bixbyite indium sesquioxide, O–O complex (O(i)–O(i)), charge 0, atom: O with 1 O at 1.49 Å and 2 In at 2.09 to 2.18 Å, part of the defect
functional: r2SCAN ΔSCF
remark: such values missed their lab check
O 1s core-level shift relative to the perfect crystal: 1.64 eV
initial-state component of the oxygen 1s XPS chemical shift, referenced to the defect-free host: 1.08 eV
screening contribution to the O 1s binding-energy shift with respect to the pristine crystal: 0.56 eV